Calculated properties

crystal & symmetry & system & theory & remark & defect formation energy [eV] \\
\hline
Pt$_2$Pd$_8$Bi & No. 2 & neutral platinum vacancy (V$_\text{Pt}$), vs. pure elements, 33 atoms/cell & HSE06 hybrid DFT & doubtful: it includes the strain energy of another functional's geometry & 1.48 \\